According to r²SCAN, rubidium dichloroiodate (RbICl2) (space group P6_3/mmc) has a volume of 47 Å³/atom.

At the MS-B86bl level, MgZnO2 (space group R3m) (ε_biax = +1.2% in the (10-10) plane) shows an energy relative to the unstrained cell of 2.318 meV/atom and a mean in-plane stress, positive in tension of 2.243 GPa.

According to PET-OMat-S (machine-learned potential), NbPdS2 (space group P-6m2) has a volume of 18 Å³/atom.

At the GGA-PBEsol level, In4AlAs4Sb (space group R3m) shows a lowest optical phonon at the zone centre (negative if imaginary) of 30.19 cm⁻¹.

At the r2SCANh+SOC level, Mg2Zn4S5Te (space group P3) shows a theoretical band gap of 3.4 eV.

At the BLYP+SOC level, MgAgAlTe3 (space group Cm) (remark: doubtful: it includes the strain energy of another functional's geometry) shows a formation energy of -0.6 eV/atom.

According to HSE06, Y6C2NO3 (space group C2/m) has a theoretical band gap of 0.0 eV.

At the GGA-PBEsol level, Al4BAs5 (space group R3m) shows a theoretical band gap of 0.4 eV.

At the PET-OMAD-S (machine-learned potential) level, SrPt2ZnIn (space group I-4m2) shows a formation energy of -0.6 eV/atom.

According to GGA-PBEsol, PoGa2S4 (space group I4/m) (ε_biax = +1.2% in the (001) plane) has a static dielectric constant of 13.

At the MACE-MPA-0 (machine-learned potential) level, Cu3Au-type Pd3Sn (ε_biax = +3% in the (110) plane) (remark: without LO-TO splitting) shows a highest zone-center phonon of 186 cm-1.

According to rSCAN, Mg2In (space group P-62m) (remark: doubtful: it includes the strain energy of another functional's geometry) has a formation energy of -0.1 eV/atom.

At the HISS level, VNi2Si2 (space group I4/mmm) shows a magnetic moment of 0.3 μB/atom.

At the HISS+SOC level, Al2ZnGeO6 (space group R3) (at the lattice parameters of Sc2ZnGeO6) (remark: without LO-TO splitting) shows a highest zone-center phonon of 644 cm-1.

At the r²SCAN level, CrRh2Sn (space group I4/mmm) shows a volume of 15 Å³/atom.

At the r2SCAN+SOC level, KSrRhF6 (space group P312) (remark: doubtful) shows an electron effective mass of 4.53 m_e.

At the HISS level, NbV2Zn3 (space group C2/m) (at the lattice parameters of NbV2Al3) shows a density of states within about 0.2 eV of the Fermi level of 0.460 states/eV per atom.

At the r²SCAN level, SrNi3 (space group R-3m) shows a volume of 18 Å³/atom.

According to r²SCAN, SnSi7 (space group Pmm2) (at the lattice parameters of GeSi7) has a mean distance to the nearest neighbour of 2.335 Å and a mean distance from the Sn site to its 4 nearest neighbours of 2.507 Å.

At the GGA-PBEsol level, YLu2TaO7 (space group Cmcm) shows an electron effective mass of 1.09 m_e.

According to r2SCAN+rVV10, GeSbTe3 (space group P2_1/m) has a volume of 30 Å³/atom.

At the GGA-PBEsol level, BaCaSeS (space group P1) shows a bulk modulus of 48 GPa.

At the Stillinger-Weber (force field) level, Hg2Zn2SeTe3 (space group P-4m2) shows a lowest optical phonon at the zone centre (negative if imaginary) of 42.46 cm⁻¹.

According to LDA, TiAu2 (space group I4/mmm) (ε_biax = -2.4% in the (100) plane) has a density of states within about 0.2 eV of the Fermi level of 0.667 states/eV per atom, a mean Fermi velocity of 1.876 10⁵ m/s, a spin polarisation near the Fermi level of 13.30 % and a largest spin moment on one atom of 0.177 μB.